Computed values

When the (110) surface plane of zinc-blende HgTe (7.1 Å film) is calculated with DFT-PBE, the nearest-neighbor distance averaged over all atoms is 2.825 Å, the film thickness measured between the outermost atomic centers is 5.059 Å and the shortest interatomic distance is 2.813 Å.